Calculated properties

Crystal, Case, Functional, Remark, "Core-level C 1s binding-energy shift (relative to C bonded to 2 H, C and I in gaseous EtI) [eV]"
amorphous SiO₂ surface with OH at an areal density of 4.1 nm⁻², "C atom (in a molecule with no bond to the surface; bonded to 2 H, C and I) of intact adsorbed EtI, surface coverage 0.69 nm⁻²", HSE06 ΔSCF on r²SCAN+rVV10 geometries, "not checked against measurements; one small patch, and a learned potential made the glass; the surface is metastable, as it has a lower form", -0.59